Computed values

B at the Σ3 (111)[1-10] symmetric tilt grain boundary in bcc Mo, interstitial, 1.45 solute atoms per nm² / PBEsol + Landauer transport (remark: the same calculation in r2SCAN missed its lab check on pure metals' clean boundaries) / solute-induced increase in specific grain boundary resistance -0.004 fΩ m² / specific resistance (resistance × area) 0.766 fΩ m² / ⟨R⟩, average electron reflection probability 49.0 % / G/A (Landauer) 0.6395 ×10¹⁵ S/m²
Si dangling bond (backed by three O) near the interface of nitrided SiO2 on Si0.75Ge0.25(110) strained to Si, 6.1 Å into the amorphous SiO2 from interface 1, total charge 0, reaction: Si• + H2 → Si-H + H / r²SCAN (remark: one path at one site in one model; the same calculation in HSE06 missed its lab check) / EIS − E(DB⁰) − E(H2, gas) -0.02 eV / relative energy of the transition state (zero: separated neutral dangling bond and H2 gas molecule) 0.44 eV / final-state energy, EFS, with the bare neutral dangling bond and H2 in the gas phase as the energy zero 0.38 eV / reaction energy referenced to isolated reactants, with the products fully separated 0.45 eV
a 6-atom In cluster on bare tetragonal W2N(001), of the β-Mo2N type, unreacted with the surface / r²SCAN+rVV10 (remark: this method missed its lab check; a larger cell may hold a lower, longer shape; the program warned about an electronic state; the slab's magnetism may be an artefact; the surface is metastable, as it has a lower form) / energy of the heaped or upright form less the flat-lying form 0.47 eV
amorphous InGaZnO_x (In/Ga/Zn molar ratio 2/1/3), Zn atom (neighbours O at 1.89, 1.96 and 1.99 Å; nearest metal In at 2.78 Å; 1.56 Å from the defect) at an O vacancy (charge +1; the missing O was bonded to 1 In and 2 Zn; nearest metals Zn at 1.6 Å, In at 2.0 Å, Zn at 2.5 Å, Zn at 3.3 Å and Zn at 3.4 Å) / LAK on r²SCAN geometries (remark: a learned potential made the glass; the structure isn't a minimum in HSE06; it may ionize in a larger cell; this form is never the stable one in HSE06) / s-orbital spin population in the atom's PAW sphere 0.014 electrons / p-electron spin moment of the atom within its PAW sphere 0.024 electrons / local d spin magnetization in the PAW sphere 0.018 electrons